Computed values

Crystal	Symmetry	Method	Remark	Result
ordered Sn₀.₂₅Si₀.₇₅C	R3m, rhombohedral	PET-OMAD-S (machine-learned potential)	without LO-TO splitting	highest zone-center phonon 882 cm-1
BaSrBi₅Sb	P4/mmm, tetragonal	r²SCAN	doubtful: it includes the strain energy of another functional's geometry	formation energy -0.47 eV/atom